zinc-blende GaAs (F-43m), Al on Ga's site, neutral, 1e20 defects/cm³ by PBEsol (partly with r2SCAN force constants) + T-matrix and Boltzmann transport (remark: the same calculation in r2SCAN missed its lab check) => mean phonon-defect scattering rate from the force-constant change alone (0.5 THz) 0.00026 ns⁻¹, mean phonon-defect scattering rate from the force-constant change alone (1 THz) 0.0071 ns⁻¹, mean phonon-defect scattering rate from the force-constant change alone (1.5 THz) 0.081 ns⁻¹, mean phonon-defect scattering rate from the force-constant change alone (2 THz) 1.0 ns⁻¹, mean phonon-defect scattering rate from the force-constant change alone (3 THz) 0.97 ns⁻¹, mean phonon-defect scattering rate from the force-constant change alone (4 THz) 0.072 ns⁻¹
amorphous In-Ga-Zn-O (In:Ga:Zn = 1:1:4), O atom (bonded to 1 In and 3 Zn; 3.22 Å from the defect) at interstitial H (charge +1; as a hydroxyl; nearest metals Ga at 2.5 Å, Zn at 2.5 Å, Zn at 2.5 Å, Zn at 2.6 Å and Zn at 2.9 Å) by DFT-r2SCAN (remark: such values missed their lab check; a learned potential made the glass) => quadrupole coupling C_Q of ¹⁷O 2.07 MHz, field-gradient asymmetry η 0.88
F adatom layer on the (211) face of rhodium, 1.07 nm² cell by rev-vdW-DF2 (remark: lies above a mixture of thinner and denser layers in rev-vdW-DF2) => mean formation energy per adsorbate (11.2 per nm², against F2(g)) -2.50 eV
gas-phase dissociative ionization e⁻ + AlMe2(dmp) → AlMe(dmp) + CH3⁺ + 2 e⁻, dmp: 3-dimethylaminopropyl by ωB97M-V//ωB97X-D3(BJ) (remark: not checked against measurements) => thermochemical threshold energy at 0 K 13.54 eV
oxygen atom at a regular site near the amorphous HfO2/amorphous In3GaZn2O8 interface, 2.8 Å into the amorphous In3GaZn2O8 from interface 2, total charge +1, reaction: O-H → H on another O, sought towards the channel's middle by HISS (remark: one path at one site in one model; not checked against measurements) => forward barrier 0.08 eV
low-density a-InGaZnO4 model with ρ = 4.75 g·cm⁻³, O atom (bonded to 2 In, 1 Ga and 1 Zn at 1.81 to 2.41 Å), defect-free, quenched sample 8 by LAK on r2SCAN geometries (remark: such values missed their lab check; a learned potential made the glass) => quadrupole coupling C_Q of ¹⁷O -3.09 MHz
Cl substituting for Ru at the Σ5 (310)[001] symmetric tilt grain boundary in CsCl-type RuAl, 1.18 solute atoms per nm² by DFT-PBEsol (remark: not checked against measurements) => segregation energy from the same sort of site in bulk RuAl (negative if bound) (most stable site) -1.78 eV
second saddle point along the reaction path for Si–Ge bond rupture by HF in water-solvated SiH(GeH3)F-GeH3 (cluster model for SiGe), 3 further explicit waters, etchant at 1 mol/L, associative path; at this point: Si-Ge breaks by ωB97M-V/SMD//B3LYP-D4 => Si-Ge Wiberg bond order (bond to the leaving group) 0.37, intrinsic atomic orbital charge on the central Si 1.22 e, intrinsic atomic orbital charge on the leaving Ge -0.27 e
gas-phase ion-pair dissociation e⁻ + BCl(NH2) → B(NH2)⁺ + Cl⁻ + e⁻ by B2GP-PLYP-D3(BJ)//ωB97X-D3(BJ) (remark: not checked against measurements) => thermochemical threshold energy at 0 K 9.10 eV
aqueous conversion of [Fe(C2H4NO2)2(H2O)2]⁺ (octahedral, sextet, ligand bound by 2 amine N and 2 carboxyl O) to [Fe(C2H4NO2)(C2H5NO2)(OH)(H2O)2]⁺ (octahedral, sextet, ligand bound by 1 amine N and 2 carboxyl O, protonated at amine N), balanced by liquid water; ligand, in any protonation state: glycinate by ωB97M-V/SMD//B3LYP-D4 with no outer waters (remark: not checked against measurements) => standard Gibbs energy change at 25 °C 9.8 kJ/mol
gaseous Nb(NEt2)2⁺, triplet, rearranged, cation of: bis(diethylamido)niobium by B2GP-PLYP-D3(BJ)//ωB97X-D3(BJ) (remark: the singlet is spin-contaminated, so the true gap is probably about twice this) => electronic energy of the singlet relative to the triplet 0.10 eV
Ge–Ag pair (neutral atoms, isolated), lowest electronic state found, spin-unrestricted by scalar-relativistic r2SCAN => net number of unpaired spins (0.3 Å apart) 3, net number of unpaired spins (0.35 Å apart) 1, net number of unpaired spins (0.4 Å apart) 1, net number of unpaired spins (0.45 Å apart) 1, net number of unpaired spins (0.5 Å apart) 1, net number of unpaired spins (0.6 Å apart) 1
SrHfO3 (perovskite, 8 f.u.) with Y-for-Hf substitution (×2) and O vacancy (×1), lowest arrangement found, stress-free, space group Pm, pseudocubic axes a ≤ b ≤ c by DFT (LDA) (remark: the same calculation in PBEsol on the r2SCAN+rVV10 structure missed its lab check) => optical permittivity along a 4.38, optical permittivity along b 4.34, optical permittivity along c 4.34
(0001) slab in vacuum with 6 cation layers cleaved from bulk wurtzite GaN (space group P6_3mc), 2×2 cell, with 3 × (F⁻ added on the positive face and H⁺ added on the negative face) per 35 Å² cell by r2SCAN+rVV10 (remark: not checked against measurements) => mean bond length of N bound to 3 cations (at the polarization's negative face) 1.88 Å, mean Bader charge of N bound to 3 cations (at the polarization's negative face) -1.60 e, mean bond length of NH bound to 3 cations (at the polarization's negative face) 1.96 Å, mean Bader charge of NH bound to 3 cations (at the polarization's negative face) -1.10 e
rock-salt TaC (Fm-3m), Al incorporated on the Ta sublattice by DFT-r2SCAN (remark: not checked against measurements) => isotropic principal value of the elastic dipole (positive if it expands the crystal) -5.6 eV
reaction Ru(cymene)(chd)* → Ru(cyclo[CH2CHCHCHCHCH])(cymene)* + H* on Ru(0001) precovered with 3.8 NH per nm², 1.59 nm² cell, chd: 1,3-cyclohexadiene, cymene: p-cymene by harmonic transition-state theory on rev-vdW-DF2 (remark: this method missed its lab check on clean surfaces' barriers; any barrier to entering the layer is left out; may be too fast, as any rise to the separated fragments isn't counted) => log10 of the reaction probability per collision from the gas (300 °C, if the layer doesn't block it) -2.4
W (Im-3m), dissolved Ti by RPBE on r2SCAN geometries (remark: the same calculation in r2SCAN missed its lab check on differences between solutes) => equilibrium activation energy of diffusion by vacancies, from its most stable site 5.03 eV
gas-phase dissociative ionization e⁻ + FeCp(OH) → FeCp + OH⁺ + 2 e⁻ by r2SCAN-D4//ωB97X-D3(BJ) (remark: not checked against measurements; a ground state's spin is unsure) => thermochemical threshold energy at 0 K 17.44 eV
hydrogenated amorphous silicon nitride (SiN:H) with 20% H (modelled as Si44N62H26), reaction Si-H + NH3 → Si-NH2 + H2 of one molecule with one Si-H bond, mean over 3 typical bonds by rev-vdW-DF2 on r2SCAN+rVV10 geometries (remark: the same calculation in r2SCAN+rVV10 missed its lab check on reaction energies; the glass is a bond-switching model; at some sites it includes a lasting rearrangement of the glass) => reaction energy (from the free gas and the empty glass, with the by-product removed to the gas, negative if favourable) -0.33 eV
unsupported 6-cation-layer (001) slab cleaved from ferroelectric o-HfO2 (Pca21), polar axis c, with 2 × (OH⁻ added on the positive face and H⁺ added on the negative face) per 26 Å² cell, faces named by its polarization as cut by r2SCAN on r2SCAN+rVV10 geometries (remark: not checked against measurements; the film left that phase as it relaxed, and what it became depends on the search; sensitive to the arrangement of H) => vacuum level at the polarization's positive face minus that at its negative face 0.00 eV
gas-phase dissociative electron attachment e⁻ + SbH2(OiPr) → SbH2 + OiPr⁻ by B2GP-PLYP-D3(BJ)//ωB97X-D3(BJ) (remark: not checked against measurements) => thermochemical threshold energy at 0 K 1.04 eV
rearranged form of amorphous Al2O3 with OH, after adsorbing 3.6 HF per nm², reaction HF(g) → HF(surface, split or whole), 1.11 nm² cell by rev-vdW-DF2//r2SCAN+rVV10 (remark: not checked against measurements; a rebuilt layer, which a real surface needn't reach; one patch of a glass that a learned potential made) => mean reaction energy (from zero up to this coverage) -1.36 eV, mean reaction energy (from 1.8 per nm² up to this coverage) -1.27 eV
dissociative attachment of a free electron to SbH2Cl (gas phase, products SbH2⁻ and Cl) by ωB97M-V//ωB97X-D3(BJ) (remark: not checked against measurements) => thermochemical threshold energy at 0 K 1.88 eV
α-quartz SiO2 (P3221), N on O's site next to interstitial H, charge -1, spin 1/2, about C1 symmetry, nucleus: O with 2 Si at 1.60 to 1.62 Å, 3.63 Å from the atom with the most spin by DFT-HSE06 (remark: this charge is never the stable one) => principal ¹⁷O hyperfine value (smallest in size) -12.1 MHz, principal ¹⁷O hyperfine value (middle in size) -12.2 MHz, principal ¹⁷O hyperfine value (largest in size) -13.4 MHz, core-polarization part of the isotropic ¹⁷O hyperfine coupling -0.01 MHz
Sn–La pair (neutral atoms, isolated), lowest electronic state found, relative to the separate atoms by scalar-relativistic r2SCAN (remark: not checked against measurements) => interaction energy (0.35 Å apart) 10076.6 eV, interaction energy (0.4 Å apart) 7028.7 eV, interaction energy (0.45 Å apart) 5029.1 eV, interaction energy (0.5 Å apart) 3689.2 eV, interaction energy (0.6 Å apart) 2028.2 eV, interaction energy (0.7 Å apart) 1204.8 eV
slab model of the tetragonal ZrO2 (001) surface (P42/nmc, free-standing, 6 cation layers), indexed on a 3.6 × 3.6 × 5.2 Å cell, with 2 HCl taken up on each face per 26 Å² cell by r2SCAN+rVV10 (remark: not checked against measurements) => change from the bulk in the spacing between cation layers 1 and 2 (counted from the surface, mean of both faces) -1.2 %, change from the bulk in the spacing between cation layers 2 and 3 (counted from the surface, mean of both faces) 0.0 %, change from the bulk in the spacing between cation layers 3 and 4 (counted from the surface, mean of both faces) 0.1 %
OH adsorbed on the clean In0.5Ga0.5As(110) surface, coverage 0.69 per nm², intact by r2SCAN+rVV10 (remark: this method missed its lab check; the alloy is an ordered stand-in) => adsorption energy (negative if bound) -2.61 eV
gaseous NiPr, name: isopropylnitrene by ωB97M-V//ωB97X-D3(BJ) => N 2p share of the orbital emptied by vertical ionization 74 %, C 2p share of the orbital emptied by vertical ionization 21 %, root-mean-square radius of the orbital emptied by vertical ionization 1.4 Å
Cu–Se pair (neutral atoms, isolated), lowest electronic state found, relative to the separate atoms by scalar-relativistic Hartree-Fock (remark: not checked against measurements) => interaction energy (0.25 Å apart) 10064.2 eV, interaction energy (0.3 Å apart) 6648.7 eV, interaction energy (0.35 Å apart) 4391.0 eV, interaction energy (0.4 Å apart) 2997.5 eV, interaction energy (0.45 Å apart) 2132.6 eV, interaction energy (0.5 Å apart) 1567.0 eV
amorphous In-Ga-Zn-O (In:Ga:Zn = 3:2:1), O atom (bonded to 2 In and 1 Ga; 3.01 Å from the defect) at interstitial H (charge +1; as a hydroxyl; nearest metals Ga at 2.4 Å, Ga at 2.7 Å, In at 2.8 Å, Ga at 3.1 Å and Ga at 3.4 Å) by LAK on r2SCAN geometries (remark: such values missed their lab check; a learned potential made the glass) => quadrupole coupling C_Q of ¹⁷O 4.86 MHz
gas-phase reaction WH2Cp2 → WHCp2 + H by r2SCAN-D4//PBE0-D3(BJ) (remark: not checked against measurements) => reaction enthalpy at 298 K 303.9 kJ/mol
otherwise clean germanium (001)-(2×1) surface, reaction SiH2Cl* → SiH2* + Cl* (decomposition of an adsorbed fragment; the group's Cl moves to a surface Ge atom that is bonded to its site, and its Si atom bonds to a surface Ge atom that is bonded to its site) at neighbouring atoms of two dimers in one row (Ge-SiH2Cl and Ge-Cl), 2.56 nm² cell by transition-state theory on r2SCAN+rVV10 (remark: this method missed its lab check on barriers) => log10 of the rate constant of crossing the barrier in s⁻¹ (300 °C) 6.4, log10 of the rate constant of crossing the barrier in s⁻¹ (400 °C) 7.3, log10 of the rate constant of crossing the barrier in s⁻¹ (500 °C) 8.0